tetragonal SmSbTe (P4/nmm, no. 129) was studied in DFT-PBE, where its magnetic moment equals 1.8 μB per atom.

Within DFT-PBEsol, KLaTi2O6 (P4/mmm) is found to have a calculated bandgap energy of 1.8 eV.

tetragonal Li2MgI4 (P-42m, no. 111) was studied in LAK (remark: doubtful: it includes the strain energy of another functional's geometry), where its formation energy per atom equals -1.4 eV atom⁻¹.

Within DFT-PBE, Pb3Mg3S2Se4 (P4mm) is found to have a calculated bandgap energy of 1.0 eV.

Within RPBE, cubic magnesium telluride (Fm-3m, no. 225) (starting from the P3221 structure) (remark: doubtful: it includes the strain energy of another functional's geometry) is found to have a ΔE relative to the ZB phase of 77.21 meV/atom.

Within DFT-PBEsol, tetragonal Mg2FeVO6 (P4/mmm, no. 123) is found to have a crystal density of 4.117 g/cc, an average distance from each atom to its closest neighbor of 1.965 Å, an a-axis lattice constant of 3.713 Å, a c-axis length of 7.356 Å and a mean distance d_avg of the 12 nearest atoms from the Mg site of 2.626 Å.

orthorhombic In3GaP4 (Pmm2, no. 25) (-1.5% equibiaxial strain in (001)) was studied in DFT-PBEsol, where its a-axis lattice constant equals 4.012 Å, its b-axis length equals 8.041 Å, its c-axis length equals 5.857 Å, its crystal density equals 4.728 g/cc, its average distance from each atom to its closest neighbor equals 2.440 Å and its minimum first-shell coordination distance d_min of In equals 2.516 Å.

orthorhombic Zr2SiGeO8 (Pmmm, no. 47) (-1.5% equibiaxial strain in (010)) was studied in DFT-r2SCAN, where its m_h* (harmonic average over directions) equals 2.371 m₀.

Within SevenNet-l3i5 (machine-learned potential), CoCuGaSb (Pmc21) (+2% biaxial strain in the (001) plane) is found to have a strain energy E_s of 0.100 meV/atom and an avg. in-plane stress (+ = tension) of -0.181 GPa.

Within DFT-r2SCAN, monoclinic YLuTa2O8 (P2, no. 3) (-1.2% equibiaxial strain in (010)) is found to have a first-shell Ta bond distance (max.) of 2.201 Å and a relative change in the (010) interplanar spacing of 1.240 %.

Within DFT-PBEsol, monoclinic KH2PO3Te (Cm, no. 8) is found to have a volume of 16 Å3/atom.

GeZrO3 (I4/m) (at 1.5 GPa) was studied in DFT (LDA) (remark: doubtful), where its m_h* (harmonic average over directions) equals 1.738 m₀.

Within DFT (LDA), wurtzite boron monophosphide is found to have an average electron effective mass of 0.33 m₀. In the lab, BP (zincblende, F-43m) shows an electron mass of 0.67 m_e (300 K).

Within GFN1-xTB (tight binding), trigonal SnGe3Si8 (P3m1, no. 156) (+2.4% equibiaxial strain in (0001)) is found to have a volume of 24 Å3/atom.

Within DFT-PBEsol, a sheet of HfSnTe4 is found to have a vacuum work function of 4.7 eV.

MgTiSe3 (P4mm) was studied in SevenNet-l3i5+D3(BJ) (machine-learned potential), where its volume equals 27 Å3/atom.